Pt2ZrSe3Te3 (#8), substitutional indium impurity at the platinum site (InPt) (6-fold site), 16.7% In doping by vdW-DF2 => density of states within about 0.4 eV of the Fermi level 0.311 states/eV per atom